| Formula | Symmetry | Functional | Formation energy [eV/atom] | experimental value |
|---|---|---|---|---|
| B8 FeO | P63/mmc | r²SCAN+rVV10 | -1.36 | FeO (Fm-3m): formation enthalpy = -272 kJ/mol |